DFT results

[r²SCAN] NbSe₄ [P4/mcc], (2 1 0) surface plane: surface energy = 0.11 J/m2
[r²SCAN] CaOSc₂ [R-3m], treated as non-magnetic: volume = 20.2 Å³/atom
[r2SCAN+rVV10] IrO₅Sr₂ [Pnma]: computed band gap = 0.75 eV
[PBEsol+DMFT at 600 K with no U on the anions] F₂FeO₂Sb [C2/c], double counting: following, bands: pbesol, kelvin: 600: magnetic ions' share of the states at the poorer edge of the gap by DMFT, taken as 0 if there is no gap or a wide band sets it = 23 %
[HSE] Cu(C₄H₄N₂)(NO₃)₂·2H₂O [C2/c]: computed least direct gap = 4.10 eV
[r²SCAN] ordered Al₂CSe₀.₅S₀.₅ [I-4]: shear modulus = 71 GPa, Young's modulus = 177 GPa
[AFQMC on cohesion (with the RPA's size correction)] ordered Mg₀.₅Hg₀.₅Te [R3m]: cohesive energy by AFQMC = 2.374 eV per atom, share of the cohesive energy that comes from correlation = 45 %
[r2SCAN+rVV10] Tl2BiSbTe4 [R-3m], (01-18) surface: ionization energy = 4.55 eV
[r²SCAN] AgF₆Li₃ [R3] (remark: the magnetic order is undecided): net moment = 0.20 μB/atom
[r²SCAN] A15 trimolybdenum silicide [Pm-3n], (2 1 1) surface plane: work function = 4.24 eV
[r²SCAN] Sc₅Te₄ [I4/m], treated as non-magnetic: shear modulus = 19.9 GPa, Young's modulus = 52.3 GPa
[HSE] BaW2O6(SeO3) [P21]: computed least direct gap = 5.18 eV, computed band gap with spin-orbit coupling = 5.05 eV